Compound & Symmetry & Method & Energy of formation [eV per atom] \\
\hline
Pb3Ca & Imm2, no. 44 & DFT (r2SCAN) & -0.30 \\